Calculated properties

Formula & Symmetry & Method & Result \\
\hline
C15b LaMgNi$_4$ & - & r²SCAN & mean Bader basin volume (La) 19.8 Å³; mean Bader basin volume (Mg) 6.2 Å³; mean Bader basin volume (Ni) 15.7 Å³ \\
Al$_3$NiPdRhZr$_3$ & P-6 & r²SCAN & mean Bader basin volume (Zr) 14.2 Å³; mean Bader basin volume (Ni) 24.6 Å³; mean Bader basin volume (Rh) 25.4 Å³; mean Bader basin volume (Pd) 25.4 Å³; mean Bader basin volume (Al) 11.4 Å³ \\
AmTe2O5Br & I4/mmm & r2SCAN+rVV10 & mean Bader basin volume (Am) 16.2 Å³; mean Bader basin volume (Te) 16.0 Å³; mean Bader basin volume (Br) 30.7 Å³; mean Bader basin volume (O) 11.2 Å³ \\
Pd$_3$Sr$_2$Zn$_6$ & P-62m & r²SCAN & mean Bader basin volume (Sr) 18.6 Å³; mean Bader basin volume (Pd) 24.9 Å³; mean Bader basin volume (Zn) 17.3 Å³ \\
GeNbRh & F-43m & r²SCAN & mean Bader basin volume (Nb) 14.5 Å³; mean Bader basin volume (Rh) 19.6 Å³; mean Bader basin volume (Ge) 18.2 Å³ \\
Ca2PdAl3 & P63/mmc & r²SCAN & mean Bader basin volume (Ca) 14.0 Å³; mean Bader basin volume (Pd) 30.9 Å³; mean Bader basin volume (Al) 20.5 Å³ \\
AuRb$_5$Sb$_2$ & R-3m & r2SCAN+rVV10 & mean Bader basin volume (Rb) 31.9 Å³; mean Bader basin volume (Au) 39.6 Å³; mean Bader basin volume (Sb) 59.5 Å³ \\
AgAu$_4$Mg$_2$Pd & P4/mmm & r²SCAN & mean Bader basin volume (Mg) 5.6 Å³; mean Bader basin volume (Pd) 18.4 Å³; mean Bader basin volume (Ag) 18.1 Å³; mean Bader basin volume (Au) 21.8 Å³ \\